First-principles data

We ran r2SCAN-D4/SMD//B3LYP-D4 on the aqueous cleavage of the Si-O bond of Si(OSi(OH)3)2(OH)-OSi(OH)3 (a cluster model of SiO2) by H3PO4 (plus 3 explicit H2O, etchant conc. 1 M, proceeding associatively) (remark: this method missed its lab check) and found that its reactant-complex free energy at 25 °C, referenced to the free reactants is -10.7 kJ mol⁻¹, its free energy of the Si–O bond-forming transition state TS1 relative to the isolated reactants at 25 °C is 58.4 kJ mol⁻¹, its Gibbs free energy at 25 °C of adduct intermediate Int1 referenced to the infinitely separated reactants is 51.5 kJ mol⁻¹, its Gibbs free energy change from the isolated reactants to the second transition state (hydrogen transfer) at 25 °C is 54.2 kJ mol⁻¹, its Gibbs energy ΔG of the 2nd intermediate (addition complex) relative to the infinitely separated reactants at 25 °C is 50.8 kJ mol⁻¹ and its relative Gibbs energy of TS3 (Si-O scission, 25 °C, separated reactants = 0) is 53.5 kJ mol⁻¹.
We ran HSE06 on r2SCAN geometries on an O atom (neighbours Zn at 1.93 Å (which has 4 O), Zn at 1.93 Å (4 O), Zn at 1.93 Å (4 O); 3.76 Å from the defect) at an O vacancy holding one H (charge +1; as H on metal; the missing O was bonded to 1 Ga and 2 Zn; nearest metals Ga at 1.7 Å, Zn at 1.9 Å, Zn at 2.1 Å, Ga at 3.2 Å and Zn at 3.2 Å) in amorphous ternary oxide containing gallium and zinc in a mole ratio of 1 to 5 (remark: such values missed their lab check; a learned potential made the glass) and found that its C_Q (e²qQ/h) of ¹⁷O is 5.28 MHz and its electric field gradient asymmetry parameter is 0.63.
We ran DD-r2SCAN on interstitial Fe in beta-Si3N4 (P63/m) (in its lowest form at each charge) (remark: the supercell may bias an open shell's anisotropy; not checked against measurements) and found that its strain derivative of the defect formation energy, dE_f/dε, for biaxial tension in the (001) plane, q = +2, E_F at the VBM is -96 meV/%, its strain derivative of the defect formation energy for uniaxial stress along [100] (tensile strain positive), charge state +2, E_F at the VBM, minimum over defect orientations is -34 meV/% and its formation energy change per unit tensile strain under [100] uniaxial stress, highest value over orientations, q = +2, E_F at the valence band maximum is -18 meV/%.
When the reaction Ir(CH2CH)(C2H4)(acac)* → Ir(C2H4)(acac)* + CH2CH* on Ir(100) (acac: acetylacetonate) is calculated with harmonic transition-state theory on rev-vdW-DF2 (remark: this method missed its lab check on barriers), the log10(k_1/s⁻¹), forward step, T = 200 °C is 5.1, the log10(k_1/s⁻¹), forward step, T = 300 °C is 6.6, the log10(k_1/s⁻¹), forward step, T = 400 °C is 7.7 and the log10 k_b (s⁻¹ per site, unit coverages) at 300 °C is 2.1.
When the post-reactive complex for ScBr3 + TiCl4 → ScBr2Cl + TiBrCl3 (ligand exchange, gas phase) (spin multiplicity 1) is calculated with PW6B95-D3(BJ)//ωB97X-D3(BJ) (remark: not checked against measurements), the enthalpy relative to the separated reactants at 298 K is -83.7 kJ mol⁻¹.
When Si on C's site next to interstitial H in 4H-SiC (P63mc) (on the hexagonal site of C, net spin 0 μB at charge +1 and 1 μB at charge 0, in a metastable form at charge +1) is calculated with r²SCAN (remark: one charge is never the lowest (negative U); one vibration describes it poorly; from an extrapolated curve; such barriers missed their lab check, and real ones can be far lower), the electron capture barrier E_b (classical, CCD, initial charge state q = +1) is 0.08 eV, the Marcus electron-capture barrier, q = +1 is 0.01 eV and the hole capture barrier from Marcus theory (initial charge state 0) is 0.04 eV.
When a Pt-on-Al substitution in corundum (Al2O3) (μ_tot(q = -2) = 1 μB, μ_tot(q = -3) = 0 μB) is calculated with HSE06 (remark: one charge is never the lowest (negative U)), the ΔQ (-2/-3) is 4.52 amu^½ Å and the maximum displacement of any atom between the q = -2 and q = -3 geometries is 0.29 Å.
When a Ti-on-Zn substitution in zincblende ZnS (F-43m, cubic) (μ_tot(q = +2) = 0 μB, μ_tot(q = +1) = 1 μB) is calculated with DD-r2SCAN, the transition level ε(1+/2+) measured from the VBM is 0.81 eV and the transition level ε(1+/2+) measured down from the CBM is 3.13 eV.